Computed values

Compound, Symmetry, Theory, Calculated E_gap [eV]
NiB2, Pmmn, DFT-PBEsol, 0.00